Calculated properties

r²SCAN+rVV10 gives the reaction SiCl3CH3(g) → SiCl2CH3* + Cl* (dissociative adsorption) at two neighbouring atoms of a step's edge (bare C and bare C) on otherwise H-covered 4H-SiC(0001) with bilayer steps (2.62 nm² cell) (remark: not checked against measurements) an adsorption energy before reaction (negative if bound) of -0.40 eV and a reaction energy (from the separated reactants to the product) of -0.97 eV.
ωB97M-V//ωB97X-D3(BJ) predicts that the gas-phase dissociative electron attachment e⁻ + Ga(CH2Ph)Cl2 → GaCl2⁻ + CH2Ph (remark: not checked against measurements) has a thermochemical threshold energy at 0 K of -0.45 eV.
transition-state theory on ωB97M-V//PBE0-D3(BJ) gives the gas-phase reaction SiMe3(NHiPr) → SiHMe3 + HN=CMe2 (remark: not checked against measurements) a log10 of the high-pressure rate constant in s⁻¹ (200 °C) of -22.5, a log10 of the high-pressure rate constant in s⁻¹ (300 °C) of -16.3 and a log10 of the high-pressure rate constant in s⁻¹ (400 °C) of -12.0.
r2SCAN meta-GGA gives an O atom (bonded to 3 In and 1 Zn; 3.33 Å from the defect) at interstitial H (charge +1; as a hydroxyl; nearest metals Zn at 2.5 Å, Zn at 2.5 Å, Zn at 2.5 Å, Zn at 2.6 Å and Zn at 2.7 Å) in amorphous In-Zn mixed oxide with a molar In-to-Zn ratio of 1:3 (remark: not checked against measurements; a learned potential made the glass; without the cell's charged background, about 0.2 eV higher per unit of positive charge; with the core hole its sign may differ) an initial-state O 1s binding-energy shift (relative to its element's mean in the defect-free film) of 0.27 eV and an initial-state O 1s binding-energy shift (relative to the same atom without the defect) of 0.04 eV.
r²SCAN+rVV10//rev-vdW-DF2 predicts that V8O (No. 136) (remark: not checked against measurements; open d shells are described poorly without a U) has a harmonic enthalpy of formation at 298 K (from solid V and O2 gas at 1 bar) of -0.556 eV/atom.
PBE0-D3(BJ)//ωB97X-D3(BJ) gives the gas-phase ligand exchange Cu(iPr-amd) + AlH(CH3)2 → CuH + Al(iPr-amd)(CH3)2 (iPr-amd: N,N'-diisopropylacetamidinate) (remark: not checked against measurements) a reaction enthalpy at 298 K of -151.2 kJ/mol.
r²SCAN+rVV10 gives a short-circuited Rh(110)/wurtzite Al0.67Sc0.33N(0001)/Rh(110) capacitor (8 cation monolayers, alloy ordered with zigzag chains of the minor cation, misfit taken up by straining the fcc Rh, atomically abrupt interfaces, no domain walls, numbering starts at the interface with negative polarization charge) (remark: not checked against measurements; the electrode is strained by up to 5.0%) a mean cation Bader charge in cation plane 1 of 2.21 e, a mean cation Bader charge in cation plane 2 of 2.23 e, a mean cation Bader charge in cation plane 3 of 2.23 e, a mean cation Bader charge in cation plane 4 of 2.23 e, a mean cation Bader charge in cation plane 5 of 2.23 e and a mean cation Bader charge in cation plane 6 of 2.23 e.
detailed balance with unit sticking on r²SCAN+rVV10//rev-vdW-DF2 gives Al(CH3)Cl2 adsorbed on the Ru(0001) surface (remark: the same calculation in rev-vdW-DF2 missed its lab check on binding energies; a bond is so stretched that an adsorbate may be little more than its pieces; some starts fell apart, so it may be short-lived) a log10 of the desorption rate constant in s⁻¹ (200 °C) of -12.4, a log10 of the desorption rate constant in s⁻¹ (300 °C) of -7.4 and a log10 of the desorption rate constant in s⁻¹ (400 °C) of -3.8.
r2SCAN meta-GGA gives the Nb vacancy on Al-terminated D022 Al3Nb(110) (ideal cut, lowest-energy termination) (remark: this method missed its lab check on pure metals' adatoms; a lower path may exist; may include the magnetism of the slab's underside; uses lower magnetic states in which it wasn't relaxed) a migration barrier (along [-110]) of 4.46 eV, an activation energy of diffusion, formation plus migration (along [-110], stoichiometric crystal at 300 °C) of 6.84 eV, a migration barrier (across [-110]) of 4.46 eV and an activation energy of diffusion, formation plus migration (across [-110], stoichiometric crystal at 300 °C) of 6.84 eV.
LAK with a full core hole on r²SCAN geometries predicts that an O atom (neighbours Zn at 1.93 Å (which has 4 O), Zn at 1.94 Å (4 O), Zn at 1.96 Å (4 O), In at 2.09 Å (5 O); 2.98 Å from the defect) at an O vacancy (charge +2; the missing O was bonded to 2 In and 2 Zn; nearest metals Zn at 2.2 Å, Zn at 2.7 Å, In at 2.9 Å, Ga at 3.1 Å and Ga at 3.1 Å) in amorphous oxide with a metal composition of In:Ga:Zn = 3:1:1 (1 eV line broadening, absolute energy scale set by the measured peak of ZnO) (remark: not checked against measurements; a learned potential made the glass) has a peak cross-section of the O K-edge absorption (1st of 3 peaks) of 0.62 Mb, a peak cross-section of the O K-edge absorption (2nd of 3 peaks) of 1.19 Mb and a peak cross-section of the O K-edge absorption (3rd of 3 peaks) of 0.52 Mb.
HSE06 hybrid DFT predicts that wurtzite AlN with Mg on 12.5% of the cation sites and Mo on 4.17% of the cation sites (stress-free, one quasi-random Al40Mg6Mo2N48 cell) has a static permittivity perpendicular to c (at fixed strain) of 8.72 and a static permittivity along c (at fixed strain) of 11.17.
DFT-LDA gives zinc blende GaN (no applied stress or strain) a lattice constant a of 4.457 Å.
r²SCAN ΔSCF gives an oxygen–hydrogen defect pair (O_i–H_i) in IGZO (No. 10) (Ga and Zn ordered in rows, charge -1, atom: O with 1 H at 0.96 Å, 1 Ga at 1.92 Å, 2 Zn at 1.93 to 1.94 Å and 3 O at 2.35 to 2.40 Å, part of the defect) (remark: such values missed their lab check) a core-level O 1s binding-energy shift (relative to the mean over O's sites in the perfect crystal) of 0.23 eV, an initial-state part of the O 1s shift (relative to the mean over O's sites in the perfect crystal) of -0.70 eV and a final-state (screening) part of the O 1s shift (relative to the mean over O's sites in the perfect crystal) of 0.93 eV.
PBEsol on rescaled r²SCAN geometries gives a free-standing [100] NW (diameter 0.76 nm) of tungsten (No. 229) (9 atoms/cell) a density of states at the Fermi level of 1.03 states/(eV atom).
ωB97M-V//r²SCAN+rVV10 gives the etch reaction NiCl2(s) + 2 C2H6(g) → Ni(C2H5)2(g) + 2 HCl(g) of bulk solid NiCl2 (R-3m) (remark: only r2SCAN+rVV10 has a lab check's verdict) an overall reaction energy per atom removed of 6.01 eV.
binary-encounter-Bethe (BEB) theory on Hartree-Fock orbitals with an ωB97M-V threshold predicts that gaseous Sb(SiH3)2 (name: bis(silyl)antimony) (remark: not checked against measurements) has a total electron-impact ionization cross section at 70 eV of 13.7 Å², a total electron-impact ionization cross section at 100 eV of 12.4 Å², a total electron-impact ionization cross section at 200 eV of 8.95 Å², a total electron-impact ionization cross section at 500 eV of 4.86 Å² and a total electron-impact ionization cross section at 1000 eV of 2.85 Å².